[DFT (r2SCAN)] Y-Pt-Ga compound Y₅PtGa₂ [I4/mcm, tetragonal]: mean Bader basin volume (Y) = 19.1 Å³, mean Bader basin volume (Pt) = 44.0 Å³, mean Bader basin volume (Ga) = 30.8 Å³
[r²SCAN+rVV10] C₁₂H₁₈S₆ [R3̄, rhombohedral]: energy of formation = -0.06 eV per atom